Compound, System, Functional, Remark, Result
"thermal ALD of TiSi2 on Si-terminated C54-TiSi2(111) from TiI4, then SiHCl3, then H2", "doses: 10 Pa for 2 s then 100 Pa for 10 s then 100 Pa for 10 s, with 5 s purges", a mean-field microkinetic model on r²SCAN+rVV10//rev-vdW-DF2 (worse than guessing on published processes), "this model missed its lab check; saturation is unsure, as dense layers rebuild the surface; no growth of TiSi2; that may be false, as this functional puts deposition too far uphill", net Si GPC at 200 °C 0.015 atoms/nm²; net Ti GPC at 200 °C 0.0076 atoms/nm²
TaF5/SiH4 thermal ALD of TaSi2 (TaF5 dosed first) on Si-terminated TaSi2(10-12), "doses: 10 Pa for 2 s then 100 Pa for 10 s, with 5 s purges", a mean-field microkinetic model on r²SCAN+rVV10//rev-vdW-DF2 (worse than guessing on published processes), "this model missed its lab check; some by-products' volatility is assumed; saturation is unsure, as dense layers rebuild the surface; no growth of TaSi2; that may be false, as this functional puts deposition too far uphill; not yet steady", net Si GPC at 100 °C 0.00 atoms/nm²; net Ta GPC at 100 °C 0.00 atoms/nm²
"thermal ALD of TiSi on Si-terminated TiSi(210) (axes b < c < a) from TiBr4, then SiH4, then H2", "doses: 10 Pa for 2 s then 100 Pa for 10 s then 100 Pa for 10 s, with 5 s purges", a mean-field microkinetic model on RPBE//rev-vdW-DF2 (worse than guessing on published processes), "this model missed its lab check; some by-products' volatility is assumed; no growth of TiSi; that may be false, as this functional puts deposition too far uphill", net Si GPC at 100 °C 0.00 atoms/nm²; net Ti GPC at 100 °C 0.00 atoms/nm²; net Si GPC at 200 °C 0.00 atoms/nm²; net Ti GPC at 200 °C 0.00 atoms/nm²; net Si GPC at 300 °C 0.00 atoms/nm²; net Ti GPC at 300 °C 0.00 atoms/nm²
"thermally activated (plasma-free) ALD of WSi2 on tetragonal WSi2(112) with Si termination, half-cycles in the order WF6, SiH3N(CH3)2", "doses: 10 Pa for 2 s then 100 Pa for 10 s, with 5 s purges", a mean-field microkinetic model on rev-vdW-DF2 (worse than guessing on published processes), "this model missed its lab check; some by-products' volatility is assumed; saturation is unsure, as dense layers rebuild the surface; self-limited growth", net Si GPC at 300 °C 18 atoms/nm²; net W GPC at 300 °C 8.7 atoms/nm²